The (11-20) surface of Ca13Au7 (R-3) was studied in the study of adsorption in HSE06+D4 (starting from r2SCAN's structures), where its hydrogen adsorption energy E_ads at the HSE06-D4 level equals -0.536 eV.
CuBi₂As (1 0 1) (P4/mmm, #123) was studied in the study of adsorption in HSE06+D4 (starting from r2SCAN's structures) (remark: on one of two sides that nearly tie), where its hydrogen adsorption energy E_ads at the HSE06-D4 level equals 0.29 eV.
Within the study of adsorption in HSE06+D4 (starting from r2SCAN's structures), DyAl₂Si₂ (101̄1) (P3̄m1, #164) is found to have a hydrogen adsorption energy E_ads at the HSE06-D4 level of -0.55 eV, a HSE06-D4 adsorption energy of CO of -0.78 eV and an E_ads(H) − E_ads(CO) (HSE06+D4) of 0.24 eV.
Within the study of adsorption in HSE06+D4 (starting from r2SCAN's structures), the (001) surface of HfZr4C5 (I4/mmm) (remark: on one of two sides that nearly tie) is found to have a hydrogen adsorption energy E_ads at the HSE06-D4 level of -0.91 eV, a HSE06-D4 adsorption energy of OH of 0.28 eV and an E_ads(H) − E_ads(OH) (HSE06+D4) of -1.19 eV.
The (001) surface of Fe2GeSi (P4/mmm) was studied in the study of adsorption in HSE06+D4 (starting from r2SCAN's structures), where its hydrogen adsorption energy E_ads at the HSE06-D4 level equals -0.37 eV.
Zr₂S (0 1 0) (Pnnm, #58) was studied in the study of adsorption in HSE06+D4 (starting from r2SCAN's structures), where its hydrogen adsorption energy E_ads at the HSE06-D4 level equals -1.44 eV.
Within the study of adsorption in HSE06+D4 (starting from r2SCAN's structures), a (1 2 1)-oriented surface of strontium hafnate (SrHfO₃) (Pnma, #62) is found to have a hydrogen adsorption energy E_ads at the HSE06-D4 level of 0.645 eV.
Within the study of adsorption in HSE06+D4 (starting from r2SCAN's structures), the (001) surface of SrGaN (P4/nmm) (slab: large) is found to have a hydrogen adsorption energy E_ads at the HSE06-D4 level of -0.66 eV.
The (110) surface of Ga2GeTe (I-42d) was studied in the study of adsorption in HSE06+D4 (starting from r2SCAN+rVV10's structures), where its hydrogen adsorption energy E_ads at the HSE06-D4 level equals 0.14 eV.
HfSbTe (0 1 1) (Immm, #71) was studied in the study of adsorption in HSE06+D4 (starting from r2SCAN+rVV10's structures), where its hydrogen adsorption energy E_ads at the HSE06-D4 level equals 0.48 eV.
Nb₃C₂ (0 1 0) (Immm, #71) was studied in the study of adsorption in HSE06+D4 (starting from r2SCAN's structures), where its hydrogen adsorption energy E_ads at the HSE06-D4 level equals -1.25 eV, its chlorine adsorption energy E_ads at the HSE06-D4 level equals -2.88 eV and its HSE06+D4 adsorption energy difference (H minus Cl) equals 1.63 eV.
YNiAl₃ (1 0 1) (Pnma, #62) was studied in the study of adsorption in HSE06+D4 (starting from r2SCAN's structures), where its hydrogen adsorption energy E_ads at the HSE06-D4 level equals -0.81 eV, its HSE06-D4 adsorption energy of CO equals -2.47 eV and its E_ads(H) − E_ads(CO) (HSE06+D4) equals 1.66 eV.
The (101) surface of ZrTi2Ga4 (I4/mmm) was studied in the study of adsorption in HSE06+D4 (starting from r2SCAN's structures), where its hydrogen adsorption energy E_ads at the HSE06-D4 level equals -0.65 eV, its nitrogen adsorption energy E_ads at the HSE06-D4 level equals -1.33 eV and its HSE06+D4 adsorption energy difference (H minus N) equals 0.68 eV.
Within the study of adsorption in HSE06+D4 (starting from r2SCAN's structures), HfNbC₂ (101̄4) (R3̄m, #166) is found to have a hydrogen adsorption energy E_ads at the HSE06-D4 level of -0.22 eV, a sulfur adsorption energy E_ads at the HSE06-D4 level of -1.27 eV and a HSE06+D4 adsorption energy difference (H minus S) of 1.05 eV.
Within the study of adsorption in HSE06+D4 (starting from r2SCAN's structures), Li₅GeP₃ (1 0 0) (C2/c, #15) (remark: at this coverage) is found to have a hydrogen adsorption energy E_ads at the HSE06-D4 level of -0.10 eV and a HSE06+D4 adsorption energy difference (H minus S) of 0.69 eV.
Within the study of adsorption in HSE06+D4 (starting from r2SCAN's structures), Cr₂UO₆ (101̄1) (P3̄1m, #162) is found to have a hydrogen adsorption energy E_ads at the HSE06-D4 level of -1.09 eV, a HSE06-D4 adsorption energy of CH₃ of -0.90 eV and an E_ads(H) − E_ads(CH₃) (HSE06+D4) of -0.19 eV.